{"formula": "RhCsSe2 (11-20) surface", "sg": "P-3m1", "case": "11.6 Å slab", "xc": "SevenNet-0 (machine-learned potential)", "surface energy [J/m²]": 0.13}
{"formula": "strontium orthostannate (Sr2SnO4)", "sg": "Cmce", "case": "bismuth on the tin site, 1/4 substitution", "xc": "TASK", "net spin moment of the cell [μB]": 1, "largest spin moment on one atom [μB]": 0.192}
{"formula": "pyrite-type platinum pernitride", "case": "niobium on the platinum site, 1/8 substitution", "xc": "GW (G0W0@r2SCAN)", "computed widest gap near the Fermi level [eV]": 0.503, "computed gap between filled and empty levels [eV]": 0.503}
{"formula": "SnGe12Si3", "sg": "Pm", "xc": "PBEsol", "computed gap between filled and empty levels [eV]": 0.000}
{"formula": "tetragonal BaTiO3", "sg": "P4mm", "lab value": "longitudinal speed of sound = 5470 m/s (298 K, poled ceramic, along poling axis, constant D (piezoelectrically stiffened)), transverse speed of sound = 3.16 km/s (ceramic, poled, 90° cut to poling axis)", "xc": "rigid-ion Morse (force field)", "remark": "doubtful", "longitudinal speed of sound in a polycrystal [km/s]": 6.807, "transverse speed of sound in a polycrystal [km/s]": 3.812, "elastic Debye temperature [K]": 539.7}
{"formula": "CuScB (100) surface", "sg": "Cmcm", "case": "6.8 Å slab", "xc": "GAM", "remark": "doubtful: it includes the strain energy of another functional's geometry", "surface energy [J/m²]": 2.22}
{"formula": "L12 Ni3Ge", "xc": "r2SCAN+SOC", "density of states within about 0.4 eV of the Fermi level [states/eV per atom]": 0.646}
{"formula": "NiLaGeN (100) surface", "sg": "P4/nmm", "case": "5.7 Å slab", "xc": "optB88-vdW", "computed band gap [eV]": 0.00}
{"formula": "AuAsO3 (100) surface", "sg": "C2/m", "case": "4.8 Å slab", "xc": "HISS+SOC", "ionization potential [eV]": 7.33}
{"formula": "CuAu3 (110) surface", "sg": "Pmmm", "case": "8.1 Å slab", "xc": "LDA", "work function [eV]": 5.38}
{"formula": "CsHO", "sg": "Pnma", "xc": "HSE06", "lattice constant a [Å]": 4.514, "lattice constant b [Å]": 4.402, "lattice constant c [Å]": 11.71, "density [g/cm³]": 4.282, "mean distance to the nearest neighbour [Å]": 1.653, "shortest distance between two atoms [Å]": 0.964}
{"formula": "AgPt2", "sg": "I4/mmm", "case": "gold on the platinum site, 1/18 substitution", "xc": "PBEsol", "substitution energy [eV]": -0.02}